DFT (r2SCAN) run on rhombohedral hafnium iron silicide (Hf3Fe8Si) (R3m) finished: smallest iron–iron separation d_min = 2.42 Å, Fe–Si nearest-neighbor distance = 2.76 Å, Hf–Fe nearest-neighbor distance = 2.79 Å
r²SCAN+rVV10 run on rhombohedral tin bismuth arsenide (Sn3Bi2As6) (R3m) finished: smallest arsenic–arsenic separation d_min = 2.65 Å, Sn–As nearest-neighbor distance = 2.74 Å, Bi–As nearest-neighbor distance = 2.83 Å